When H2TaNbO6 [R-3] is calculated with PBE, the conduction-band effective mass is 0.57 m_0.
When GdInGa2O6 [Cm] is calculated with PBE, the conduction-band effective mass is 0.25 m_0.
We ran GLLB-SC on CdZn2Se3 [P3m1] (+1.5% uniaxial strain along [11-20], other dimensions held) and found that its conduction-band effective mass is 0.11 m_0.
When YGa2AlN4 [Pm] is calculated with PBE, the conduction-band effective mass is 0.19 m_0.
We ran PBEsol on a two-dimensional crystal of CdMnCl$_4$ (+2% uniaxial strain in its plane, at right angles to a shortest lattice vector, other dimensions held) and found that its conduction-band effective mass is 0.94 m_0.
We ran LDA on Ag3Cu2Cl5 [C2/m] and found that its conduction-band effective mass is 0.37 m_0.
When cubic perovskite barium titanate is calculated with PBEsol, the conduction-band effective mass is 0.57 m_0. Experiment gives BaTiO3 (P4mm) an electron mass of 6.5 m_e (n-type).
We ran r²SCAN on Ge$_3$As$_4$ [P31c, #159] and found that its conduction-band effective mass is 0.34 m_0.
We ran GLLB-SC on rutile germanium dioxide and found that its conduction-band effective mass is 0.26 m_0.
When Ba$_2$SrTi$_3$O$_9$ [P$\bar{3}$m1, #164] (-3% uniaxial strain along [11-20]) is calculated with PBE, the conduction-band effective mass is 0.58 m_0.
When CaPbTi$_2$O$_6$ [P4mm, #99] (+0.75% uniaxial strain along [110]) is calculated with PBE (remark: doubtful), the conduction-band effective mass is 0.91 m_0.
When LiBiO2 [P-6m2] is calculated with PBE+rVV10L (remark: doubtful), the conduction-band effective mass is 1.98 m_0.
We ran PBEsol on MgZnO$_2$ [P$\bar{4}$m2, #115] and found that its conduction-band effective mass is 0.26 m_0.
When SnSi2O6 [C222] is calculated with LDA, the conduction-band effective mass is 0.62 m_0.
When La2ScAlO6 [P4/mmm] is calculated with RPBE, the conduction-band effective mass is 0.63 m_0.
We ran LDA on MgScGaO$_4$ [R3m, #160] (-1.6% biaxial strain in the (0001) plane) and found that its conduction-band effective mass is 0.41 m_0.